Au$_2$IrMg$_3$(110) slab (space group P4/mmm), 4.4 Å thick layer by r2SCAN meta-GGA => mean distance to the nearest neighbour 2.641 Å, distance between the film's outermost nuclei 2.827 Å, shortest distance between two atoms 2.417 Å
SnInAuZr (space group Pmmm), neutral zirconium antisite on the tin site, supercell of 32 atoms by r2SCAN meta-GGA => density of states within about 0.4 eV of the Fermi level 0.444 states/eV per atom
HMnCl$_3$ (space group P$\bar{1}$), neutral vacant chlorine site (site 2 of 3), supercell of 30 atoms by HISS (remark: not the ground state) => calculated gap between filled and empty levels 2.213 eV, net spin moment of the cell 29 μB, largest spin moment on one atom 4.613 μB
Cu$_2$CaSi(10$\bar{1}$0) slab (space group R$\bar{3}$m), 7.1 Å thick layer by HSE06 hybrid DFT => density of states within about 0.2 eV of the Fermi level 0.179 states/eV per atom
YTaO4 (space group Pmn21), neutral Y-on-Ta antisite, 24-atom cell by r2SCAN meta-GGA => net spin moment of the cell 2 μB, largest spin moment on one atom 0.561 μB
MnRb$_2$Br$_4$ (space group I4/mmm) by SOGGA11 => largest spin moment on one atom 4.426 μB
LaPtGe2 (space group Cmcm), (001) surface, 6.6 Å film by HSE06 hybrid DFT => calculated band gap 0.00 eV
VW$_3$S$_4$Te$_4$ (space group P3m1) by rVV10 => spin polarisation near the Fermi level -15.25 %, largest spin moment on one atom 0.797 μB
2H-CuYO$_2$, manganese incorporated on the copper sublattice, on 1 of 8 sublattice sites by GGA-PBEsol => net spin moment of the cell 4 μB, largest spin moment on one atom 3.362 μB
L12 Al$_3$Ti, molybdenum incorporated on the titanium sublattice, on 1 of 8 sublattice sites by HSE06 hybrid DFT (remark: doubtful) => substitution energy 1.33 eV
MoSeTe (space group Imm2) by rVV10 => volume 24.0 Å³ per atom
half-Heusler VRuSb (space group F-43m), (110) surface, 12.7 Å film by HISS => calculated band gap 0.79 eV
Pb$_2$RuCaO$_6$ (space group P2$_1$/c), neutral vacant lead site, 40-atom supercell, elemental reference states by HSE06 hybrid DFT (remark: doubtful: it includes the strain energy of another functional's geometry) => defect formation energy 2.95 eV
AuPd$_3$Sb$_8$ (space group R$\bar{3}$), bismuth incorporated on the antimony sublattice (next to 1 Au, 2 Pd and 1 Sb), on 1 of 16 sublattice sites by HSE06 hybrid DFT => substitution energy 0.28 eV
InGaAsSb (space group Cm), neutral In-on-Sb antisite (next to 2 Ga and 2 In), 36-atom cell by PBE0 => calculated widest gap near the Fermi level 0.700 eV, calculated gap between filled and empty levels 0.700 eV
DyAgSb2 (space group P4/nmm) by HISS => density of states within about 0.2 eV of the Fermi level 0.239 states/eV per atom, spin polarisation near the Fermi level 4.62 %, largest spin moment on one atom 5.042 μB
AgLaO (space group P4/nmm), gold incorporated on the silver sublattice, on 1 of 8 sublattice sites by r2SCAN meta-GGA => substitution energy -0.87 eV
Hf$_3$Co$_2$Si$_4$(110) slab (space group C2/m), 14.2 Å thick layer by r2SCAN meta-GGA => calculated band gap 0.00 eV
CaRb$_4$Br$_6$ (space group R$\bar{3}$c), neutral vacant rubidium site (6-fold site), supercell of 44 atoms by HSE06 hybrid DFT => net spin moment of the cell 1 μB
Al$_6$PtCo$_5$ (space group Cmmm), neutral vacant cobalt site (site 2 of 3), 36-atom supercell, elemental reference states by HSE06 hybrid DFT (remark: doubtful: it includes the strain energy of another functional's geometry) => defect formation energy 1.49 eV
Al$_3$Ag$_2$La (space group P6/mmm), neutral aluminum antisite on the silver site, 36-atom supercell, elemental reference states by r2SCAN meta-GGA => defect formation energy 0.53 eV
NiIrSe$_4$ (space group C2/m) by r2SCAN+rVV10 => density of states within about 0.4 eV of the Fermi level 0.410 states/eV per atom
Sr4Au4BiSb (space group P4/m) by r2SCAN+SOC => volume 28.2 Å³ per atom
Zn$_2$Ni$_3$Mn (space group P$\bar{3}$m1) by HSE12 => density of states within about 0.4 eV of the Fermi level 0.177 states/eV per atom, spin polarisation near the Fermi level 21.91 %, largest spin moment on one atom 4.029 μB